Calculated properties

Compound, Symmetry, Case, Method, Result
Mg2ZnWO6, R3, "Ga substituting for Mg (site 2 of 2), 1 in 8", DD-r2SCANH, computed widest DOS gap near the Fermi level EF 3.904 eV; computed energy of the lowest unoccupied state relative to the highest occupied state 0.939 eV; total magnetic moment per cell 1 μ_B; maximum local spin moment 0.174 μ_B
orthorhombic Nb3TaO8, Immm, "(0 0 1) slab, 3.5 Å film", HSE06, computed band gap Eg 0.00 eV